Computed values

[GGA-PBEsol] Pb₂CuAuO₄ in P4/mmm, with the lattice vectors of Ba₂CuAuO₄: lowest zone-center optical phonon frequency (negative if imaginary) = -82.41 1/cm
[GGA-PBEsol] CaCo₃SnGe in P-6m2, with the lattice vectors of CaRh₃SnGe: lowest zone-center optical phonon frequency (negative if imaginary) = -28.00 1/cm
[GGA-PBEsol] CaZn5O6 in C222: lowest zone-center optical phonon frequency (negative if imaginary) = 108.4 1/cm
[HISS] BaInGeH in P3m1: lowest zone-center optical phonon frequency (negative if imaginary) = 89.52 1/cm